Calculated properties

Rb2Zn2OS2 [C2/m], neutral O interstitial, 28-atom cell, from the pure elements
functional: optB88-vdW
remark: doubtful: it includes the strain energy of another functional's geometry
defect formation energy: -0.90 eV

SnGe2Si9 [Cm], neutral Sn interstitial, 36-atom cell, from the pure elements
functional: hybrid DFT (HSE06)
remark: doubtful: it includes the strain energy of another functional's geometry
defect formation energy: 4.27 eV

HfZrNbS6, Nb_{Zr}[0] center in a sheet, 36-atom cell, from the pure elements
functional: SG4
remark: doubtful: it includes the strain energy of another functional's geometry
defect formation energy: 1.58 eV

Zr5Ag [P4/mmm], neutral Zr vacancy (site 1 of 3), 24-atom cell, Ag-rich
functional: hybrid DFT (HSE06)
remark: doubtful: it includes the strain energy of another functional's geometry
defect formation energy: 2.34 eV

Sr3In8Sn3 [C2/m], V_{In}[0] center (5-fold site), 28-atom cell, from the pure elements
functional: DFT (r2SCAN)
remark: doubtful: it includes the strain energy of another functional's geometry
defect formation energy: 0.16 eV

Ti3Cu [Pm-3n], B_{i}[0] center, 32-atom cell, Ti-rich
functional: hybrid DFT (HSE06)
remark: doubtful: it includes the strain energy of another functional's geometry
defect formation energy: 0.75 eV

Ag6ZnGa [P4/mmm], Zn_{i}[0] center, 32-atom cell, from the pure elements
functional: SOGGA
remark: doubtful: it includes the strain energy of another functional's geometry
defect formation energy: 1.28 eV

Y3PtAl3Ge2 [P-62m], Ge_{Al}[0] center, 27-atom cell, from the pure elements
functional: r2SCAN+SOC
remark: doubtful: it includes the strain energy of another functional's geometry
defect formation energy: 0.78 eV

Ga5AlN6 [Pm], V_{Ga}[0] center (site 5 of 5), 24-atom cell, from the pure elements
functional: AM05
remark: doubtful: it includes the strain energy of another functional's geometry
defect formation energy: 7.44 eV

NbAgIn2 [P4/mmm], neutral In vacancy, 32-atom cell, from the pure elements
functional: DFT (r2SCAN)
defect formation energy: 1.53 eV

Ta2N [P-31m], neutral N vacancy (site 1 of 2), 27-atom cell, N-rich
functional: DFT-PBEsol
defect formation energy: 3.57 eV

ZrNbMn4 [F-43m], Mn_{Zr}[0] center, 24-atom cell, from the pure elements
functional: DFT-PBEsol
defect formation energy: 0.95 eV

Mg3Y3CuZnGa [P3], V_{Y}[0] center, 27-atom cell, from the pure elements
functional: DFT-PBEsol
defect formation energy: 2.92 eV

Cd4Zn2Se5Te [Cm], neutral Cd vacancy (site 4 of 4), 36-atom cell, from the pure elements
functional: SevenNet-l3i5 (machine-learned potential)
defect formation energy: 2.31 eV

Sc5TiAs6 [C2/m], V_{As}[0] center (site 1 of 2), 36-atom cell, from the pure elements
functional: DFT (LDA)
remark: doubtful: it includes the strain energy of another functional's geometry
defect formation energy: 3.42 eV

Pd6InSb [P4/mmm], In_{Sb}[0] center, 32-atom cell, from the pure elements
functional: DFT (r2SCAN)
defect formation energy: -0.10 eV